1. m-HfO2 (111) slab in vacuum (P21/c, 6 cation layers), bare, doped with 2 N for O and 1 O vacancy per 49 Å² cell, dopants in the outermost cation layer: r2SCAN on r2SCAN+rVV10 geometries (remark: not checked against measurements) dissolution energy of N from NH3 with formation of H2O 2.723 eV per N, Δ(E_vac,near − E_vac,far) on doping (faces near to and far from the dopants) -0.72 eV
2. m-ZrO2 (111) slab in vacuum (P21/c, 6 cation layers), bare, doped with 2 N for O and 1 O vacancy per 49 Å² cell, dopants in the outermost cation layer: LDA on r2SCAN+rVV10 geometries (remark: not checked against measurements) dissolution energy of N from NH3 with formation of H2O 2.591 eV per N, Δ(E_vac,near − E_vac,far) on doping (faces near to and far from the dopants) -0.63 eV
3. m-Hf0.5Zr0.5O2 (001) slab in vacuum (P21/c, 6 cation layers), Hf and Zr in alternate planes, 2×1 cell, bare, doped with 2 N for O and 1 O vacancy per 53 Å² cell, dopants in the outermost cation layer at the face with the lower vacuum level before doping: r2SCAN on r2SCAN+rVV10 geometries (remark: not checked against measurements) dissolution energy of N from NH3 with formation of H2O 2.590 eV per N, vacuum-level offset relative to its undoped value (high-E_vac face minus low-E_vac face, labelled prior to doping) 0.59 eV